Simulation summary

Pr3 Tl5 (Cmcm) by r²SCAN => density of states at the Fermi level 0.54 per eV per atom
Ta2SeS2 (P21/m) by r²SCAN => density of states at the Fermi level 0.41 per eV per atom
Ga5 Sn2 (C2/m) by r²SCAN => density of states at the Fermi level 0.37 per eV per atom
Ag2 Ga1 La3 (P4/mmm) by r²SCAN => density of states at the Fermi level 0.80 per eV per atom